When MgV4O8 in Cm is calculated with hybrid DFT (HSE06), the theoretical bandgap is 1.20 eV. When Sr₂MnGeSe₅ in Cmc2₁ is calculated with hybrid DFT (HSE06), the theoretical bandgap is 0.00 eV.